SnPbSTe [Pmmn] by PW91 (remark: doubtful: it includes the strain energy of another functional's geometry) => ΔH_f -0.39 eV per atom
Cu₂AgPt [P2] by PBEsol => ΔH_f 0.00 eV per atom
CrTbC₄ [Pbam] by PBE => ΔH_f 0.46 eV per atom
ZrTiSiGe [Pmm2] by PET-OMat-S (machine-learned potential) => ΔH_f -0.52 eV per atom
Pb₂SrBaO₆ [P4/mmm] by PBE (remark: doubtful: it includes the strain energy of another functional's geometry) => ΔH_f -1.61 eV per atom
Pb3S2Se [P-3m1] by optB88-vdW => ΔH_f -0.69 eV per atom
Sn₂Ni₃Mn₃ [Pm] by MACE-MPA-0 (machine-learned potential) => ΔH_f -0.08 eV per atom
ordered Hf₀.₈Ti₀.₂Si [Immm] by PET-OMat-S (machine-learned potential) => ΔH_f -0.52 eV per atom
AgNi2F7 [C2/c] by PBE+U => ΔH_f -1.85 eV per atom
Sn₂HfSiO₈ [C2/m] by PBEsol (remark: doubtful: it includes the strain energy of another functional's geometry) => ΔH_f -2.36 eV per atom
L21 SnCoCu₂ by PBEsol => ΔH_f 0.17 eV per atom
ZrNi6Si6 [P6/mmm] by MACE-MPA-0 (machine-learned potential) => ΔH_f -0.58 eV per atom
W₄Ta₂CN₅ [P3m1] by PBE => ΔH_f -0.38 eV per atom
TiSiO₄ [P2] by r2SCAN (remark: doubtful: it includes the strain energy of another functional's geometry) => ΔH_f -3.11 eV per atom
TiNbC2 [P4/mmm] by revTPSS => ΔH_f -0.89 eV per atom
ordered Sn₁.₅Ge₁.₅N₄ [C2] by PBE => ΔH_f 0.23 eV per atom
Sn₂ZrSSe₅ [P3m1] by PBE+D3(BJ) => ΔH_f -0.75 eV per atom
NbHf₄C₅ [I4/mmm] by MS2 (remark: doubtful: it includes the strain energy of another functional's geometry) => ΔH_f -0.92 eV per atom
Sb2TeSe [P3m1] by r2SCAN+D4 (remark: doubtful: it includes the strain energy of another functional's geometry) => ΔH_f -0.15 eV per atom
Mo₂VGeSi₅ [I4mm] by PW91 => ΔH_f -0.36 eV per atom
In₄P₂AsSb [Pm] by r2SCAN => ΔH_f -0.30 eV per atom
W₂TiHfSi₄ [Pm] by r2SCAN (remark: doubtful: it includes the strain energy of another functional's geometry) => ΔH_f -0.38 eV per atom
Cs6S2ICl [P-6m2] by r2SCAN => ΔH_f -1.41 eV per atom
RhCoCuNi [Cm] by SevenNet-0 (machine-learned potential) => ΔH_f 0.10 eV per atom
Pd₆GeSi₂ [P-6] by PBE+D2 (remark: doubtful: it includes the strain energy of another functional's geometry) => ΔH_f -0.70 eV per atom
Sn2GeTe4Se2, sheet by MACE-MPA-0 (machine-learned potential) => ΔH_f -0.13 eV per atom
SnCu₄P₁₀ [R3m] by LAK (remark: doubtful: it includes the strain energy of another functional's geometry) => ΔH_f -0.19 eV per atom
GaYN₂ [I4₁/amd] by RPBE (remark: doubtful: it includes the strain energy of another functional's geometry) => ΔH_f -0.59 eV per atom
Zr3Ti3MoN7 [Cm] by r2SCAN (remark: doubtful: it includes the strain energy of another functional's geometry) => ΔH_f -1.69 eV per atom
AuMn₂Si [P4/mmm] by PET-OMat-S (machine-learned potential) => ΔH_f -0.12 eV per atom
NbYO₄ [P-4m2] by PBEsol (remark: doubtful: it includes the strain energy of another functional's geometry) => ΔH_f -3.05 eV per atom
SnMoSe2Te2 [P-6m2] by MACE-MPA-0 (machine-learned potential) (remark: doubtful: it includes the strain energy of another functional's geometry) => ΔH_f -0.19 eV per atom